First-principles data

r²SCAN gives an O atom (bonded to 1 In and 2 Ga; 2.59 Å from the defect) at interstitial H (charge -1; as H on metal; nearest metals Ga at 1.7 Å, Zn at 1.8 Å, Ga at 3.1 Å, In at 3.4 Å and In at 3.5 Å) in amorphous InGaZnO4 with a low mass density of 4.75 g cm⁻³ (remark: such values missed their lab check; a learned potential made the glass; usually not the lowest form at this charge) a ¹⁷O NMR quadrupolar coupling parameter C_Q of 4.42 MHz and an asymmetry parameter of the nuclear quadrupole interaction of 0.57.